We ran ωB97M-V/C-PCM//B3LYP-D4 on aqueous Si-O scission with H₃PO₄ as the etching species (Si(OSiH₃)₃-OH cluster for SiO₂) (associative attack at 1 molar etchant, with 3 more water molecules included explicitly) (remark: this method missed its lab check) and found that its free energy of the product complex with respect to the isolated reactants at 25 °C is 11.9 kJ mol⁻¹.
We ran r2SCAN on interstitial hydrogen in amorphous indium zinc oxide (In:Zn = 1:5) (q = -1, hydroxyl site: O coordinated by Zn (2.03 Å), Zn (2.13 Å), In (2.19 Å), next O 1.69 Å away from H) (remark: a learned potential made the glass; this method's wavenumbers just missed their lab check) and found that its harmonic O-H stretching frequency is 2840 cm^-1, its bond length d(O-H) is 1.011 Å and its Bader atomic charge of H is 0.62 e.
When V_O in a-In-Ga-Zn-O (In:Ga:Zn = 2:1:3) (162-atom model no. 2) is calculated with DD-PBE0 + transition-state theory with r2SCAN prefactors (remark: a learned potential made the glass; not checked against measurements; corrected for the glass's own relaxation), the diffusion activation energy of the defect (charge state +2, 100–400 °C) is 0.90 eV and the log10 of the frequency factor D0 for diffusion in cm²/s, charge +2, 100–400 °C is -0.5.
We ran LAK on r2SCAN geometries on an O atom (bonded to 1 Ga and 2 Zn; 2.99 Å from the defect) at an O vacancy holding one H (charge +1; as H on metal; the missing O was bonded to 2 Ga and 1 Zn; nearest metals Ga at 1.7 Å, Ga at 1.8 Å, Zn at 3.4 Å, Ga at 3.9 Å and In at 3.9 Å) in low-density a-InGaZnO₄ (ρ = 5.24 g/cm³) (remark: such values missed their lab check; a learned potential made the glass) and found that its electric quadrupole coupling constant C_Q of the O-17 nucleus is 4.33 MHz.